First-principles data

* α-Al2O3(0001), hydroxylated, 15.3 bridging OH groups/nm², reaction O-H* + O-ZnEt* → (O)2Zn* + C2H6 (later ligand exchange; following O-H* + ZnEt2 → O-ZnEt* + C2H6; the grafted Zn is bonded to one O and two OH of the surface), slab model with a 1.37 nm² lateral cell: RPBE//r2SCAN+rVV10 (remark: not checked against measurements) energy change of reaction, final state = separated products 0.23 eV, reaction energy to the adsorbed products, before desorption 0.38 eV, product desorption energy -0.15 eV
* adsorbate reaction SiCH3* + H* ⟶ CH4* + Si* on the (111) surface of nickel: optB88-vdW//rev-vdW-DF2 (remark: not checked against measurements) energy of reaction with all species adsorbed separately 0.65 eV